- B2LuO6Sc (space group R-3, no. 148), neutral missing O atom (V_O), 40-site supercell, all Δμ = 0 relative to the elemental phases: r2SCAN+D3(BJ) (remark: doubtful: it includes the strain energy of another functional's geometry) formation energy E_f 7.0 eV
- Ti4Zn (space group I4/mmm, no. 139), neutral missing Ti atom (V_Ti) (next to 12 Ti), 25-site supercell, μ_Ti at the Ti-rich limit: PET-MAD-S 1.6 (machine-learned potential) (remark: doubtful: it relaxed to a cell whose proportions differ from the given one's by over 8%) formation energy E_f 2.0 eV
- β-InSe (space group P6_3/mmc, no. 194), neutral missing In atom (V_In), 32-site supercell, μ_Se at the Se-rich limit: LDA (remark: doubtful: it includes the strain energy of another functional's geometry) formation energy E_f 1.5 eV
- CTi2 (space group P-3m1, no. 164), neutral native Ti interstitial (Ti_i), 27-site supercell, μ_Ti at the Ti-rich limit: LDA (remark: doubtful: it includes the strain energy of another functional's geometry) formation energy E_f 2.7 eV
- AlAs2Ga3Sb2 (space group P1, no. 1), neutral missing Ga atom (V_Ga) (site 1 of 3), 32-site supercell, all Δμ = 0 relative to the elemental phases: HSE06 (remark: doubtful: it includes the strain energy of another functional's geometry) formation energy E_f 3.5 eV
- Mo4S4Se3Te (space group Cm, no. 8), neutral native Te interstitial (Te_i), 24-site supercell, all Δμ = 0 relative to the elemental phases: HSE06+D3(BJ) (remark: doubtful: it includes the strain energy of another functional's geometry) formation energy E_f 2.1 eV
- In3N7Sc3Y (space group Cm, no. 8), neutral missing In atom (V_In) (site 1 of 3), 42-site supercell, all Δμ = 0 relative to the elemental phases: optB88-vdW (remark: doubtful: it includes the strain energy of another functional's geometry) formation energy E_f 4.6 eV
- AuBiSr (space group P6_3/mmc, no. 194), neutral missing Au atom (V_Au), 24-site supercell, all Δμ = 0 relative to the elemental phases: rMS-RPBEl (remark: doubtful) formation energy E_f 0.7 eV
- Cd2HgZnS4 (space group P1), neutral F interstitial, 32-atom cell, from the pure elements: r2SCAN formation energy E_f -1.6 eV
- S6SeZn7 (space group Cm, no. 8), neutral missing Zn atom (V_Zn) (site 3 of 7), 28-site supercell, all Δμ = 0 relative to the elemental phases: r2SCAN+SOC (remark: doubtful: it includes the strain energy of another functional's geometry) formation energy E_f 4.5 eV
- ScPd2AgGa2 (space group P-3m1), neutral Pd-on-Ag antisite, 36-atom cell, from the pure elements: mBEEF (remark: doubtful: it includes the strain energy of another functional's geometry) formation energy E_f -1.2 eV
- Al3GaPSb3 (space group R3m, no. 160), neutral P antisite on the Al site (P_Al) (site 2 of 3), 32-site supercell, all Δμ = 0 relative to the elemental phases: PET-OMAD-S (machine-learned potential) formation energy E_f 1.3 eV